Simulation summary

| Formula | Space group | Method | Formation energy [eV per atom] |
|---|---|---|---|
| HfZrIr6 | P4/mmm | r2SCAN | -0.8 |
| Mo2AlSi3 | P1 | r2SCAN | -0.4 |
| ordered KI<sub>0.8</sub>Cl<sub>0.2</sub> | Immm | r²SCAN+rVV10 | -1.8 |
| Sc5Zn24 | I-43m | r2SCAN | -0.2 |
| La<sub>2</sub>Zn<sub>2</sub>Ge | C2/m | r2SCAN | -0.6 |
| MgMnBr<sub>6</sub> | P-31m | r²SCAN+U+rVV10 | -1.0 |
| C7H11NO4S | P-1 | r²SCAN+rVV10 | -0.5 |
| ScTiCoRu | P4mm | r2SCAN | -0.6 |